At the r²SCAN+rVV10+SOC level, the PdRb2H2(001) surface (space group I4/mmm, tetragonal) (slab thickness = 6.3 Å) shows an ionization energy of 1.84 eV.

At the r2SCAN level, the In5P2As2Sb(010) surface (space group Cm, monoclinic) (slab thickness = 6.5 Å) shows an ionization energy of 5.16 eV.

At the HSE06 level, the NiMgO3(001) surface (space group Pnma, orthorhombic) (slab thickness = 7.3 Å) shows an ionization energy of 7.15 eV.

In experiments on AlN (P63mc), the ionisation energy is 9.5 eV (air-exposed epitaxial film, unchanged after sputter and anneal, synchrotron ARUPS). According to LDA, the (110) surface of AlN (aluminium nitride) (space group P4_2/mnm, tetragonal) (slab thickness = 16.8 Å) has an ionization energy of 5.91 eV.